Calculated properties

Q: What does HISS give for H interstitial (H_i) near the interface, o-HfO2(100) on a-SiO2 (depth of 0.7 Å in amorphous SiO2 from interface 1, 1 O neighbor(s) in charge state +1, 1 Si neighbor(s) in charge state -1) (remark: one site in one model; one charge is only metastable; the same calculation in HSE06 missed its lab check)?
A: The transition level above valence band of orthorhombic HfO2 (+1/0) is 8.01 eV.